Calculated properties

r2SCAN + spin-orbit coupling predicts that Sb2Te3 in P-3m1, trigonal (remark: The undoped crystal's own electrons and holes change the coefficient by 10 μV/K or more up to 10¹⁸ per cm³ at 300 K, up to 10¹⁹ at 600 K and up to 10²⁰ at 900 K, and the second set's often at heavier doping and lower temperature too. Those values hang on the gap, and on giving electrons and holes the same relaxation time. r2SCAN usually makes a gap too narrow. HSE06 gives these bands a gap of 0.16 eV) has a ni at 300 K of 4.1e+17 cm⁻³, a ni at 600 K of 4.4e+18 cm⁻³ and a ni at 900 K of 1.8e+19 cm⁻³.
r2SCAN + spin-orbit coupling predicts that CuScOSe in P4/nmm has a ni at 900 K of 7.7e+16 cm⁻³.
HSE06 + spin-orbit coupling predicts that Ag2SiSe3 in Cmc21, orthorhombic has a ni at 900 K of 3.2e+15 cm⁻³.
HSE06 + spin-orbit coupling predicts that CaIn2As2 in R-3m, rhombohedral has a ni at 300 K of 2.1e+14 cm⁻³, a ni at 600 K of 6e+16 cm⁻³ and a ni at 900 K of 6.9e+17 cm⁻³.
HSE06 + spin-orbit coupling gives SrSn4Te5 in Immm, orthorhombic a ni at 300 K of 1.9e+14 cm⁻³, a ni at 600 K of 9.7e+16 cm⁻³ and a ni at 900 K of 1.5e+18 cm⁻³.
r2SCAN + spin-orbit coupling predicts that ZnSiAsP in Cc, monoclinic has a ni at 900 K of 1.1e+16 cm⁻³.
HSE06 + spin-orbit coupling predicts that ReTeS in F-43m, cubic has a ni at 300 K of 4.3e+15 cm⁻³, a ni at 600 K of 9.8e+17 cm⁻³ and a ni at 900 K of 9.5e+18 cm⁻³.
r2SCAN + spin-orbit coupling predicts that ZnGaSnSb3 in Imm2, orthorhombic (remark: The undoped crystal's own electrons and holes change the coefficient by 10 μV/K or more up to 10¹⁹ per cm³ at 300 K, up to 10²⁰ at 600 K and up to 10²⁰ at 900 K, and the second set's often at heavier doping and lower temperature too. Those values, of which some even have their sign reversed, hang on the gap, and on giving electrons and holes the same relaxation time. r2SCAN can close a real gap) has a ni at 300 K of 2.8e+18 cm⁻³, a ni at 600 K of 1.3e+19 cm⁻³ and a ni at 900 K of 3.2e+19 cm⁻³.
HSE06 + spin-orbit coupling gives Ba4BiPO in I4mm, tetragonal a ni at 600 K of 2.2e+16 cm⁻³ and a ni at 900 K of 4.4e+17 cm⁻³.
HSE06 + spin-orbit coupling predicts that Yb4Mg4Fe3H22 in P-43m has a ni at 900 K of 6.8e+17 cm⁻³.
r2SCAN + spin-orbit coupling gives BaAg2SiTe3Se in P1 (remark: The undoped crystal's own electrons and holes change the coefficient by 10 μV/K or more up to 10¹⁹ per cm³ at 600 K and up to 10¹⁹ at 900 K, and the second set's often at heavier doping and lower temperature too. Those values hang on the gap, and on giving electrons and holes the same relaxation time. r2SCAN usually makes a gap too narrow. HSE06 gives these bands a gap of 0.55 eV) a ni at 300 K of 9.4e+16 cm⁻³, a ni at 600 K of 2.1e+18 cm⁻³ and a ni at 900 K of 8e+18 cm⁻³.
HSE06 + spin-orbit coupling gives AgHg2InTe4 in I-42m a ni at 300 K of 1e+16 cm⁻³, a ni at 600 K of 3.7e+17 cm⁻³ and a ni at 900 K of 1.7e+18 cm⁻³.
r2SCAN + spin-orbit coupling predicts that Ba2TeSe5 in Cm (remark: The undoped crystal's own electrons and holes change the coefficient by 10 μV/K or more up to 10¹⁸ per cm³ at 600 K and up to 10¹⁹ at 900 K, and the second set's often at heavier doping and lower temperature too. Those values, of which some even have their sign reversed, hang on the gap, and on giving electrons and holes the same relaxation time. r2SCAN usually makes a gap too narrow. HSE06 gives these bands a gap of 0.99 eV) has a ni at 300 K of 1e+14 cm⁻³, a ni at 600 K of 1.5e+17 cm⁻³ and a ni at 900 K of 2.5e+18 cm⁻³.
r2SCAN + spin-orbit coupling predicts that LaBiOSe2 in P4/nmm, tetragonal (remark: The undoped crystal's own electrons and holes change the coefficient by 10 μV/K or more up to 10¹⁹ per cm³ at 600 K and up to 10²⁰ at 900 K, and the second set's often at heavier doping and lower temperature too. Those values, of which some even have their sign reversed, hang on the gap, and on giving electrons and holes the same relaxation time. r2SCAN usually makes a gap too narrow. HSE06 gives these bands a gap of 0.44 eV) has a ni at 300 K of 3.8e+16 cm⁻³, a ni at 600 K of 2.6e+18 cm⁻³ and a ni at 900 K of 1.4e+19 cm⁻³.